Computed values

Compound	Symmetry	Method	Adsorption energy of whole NH3 in r2SCAN [eV]
(112)-oriented Ni4Be3Ge surface	P4/mmm	DFT-r2SCAN	-0.91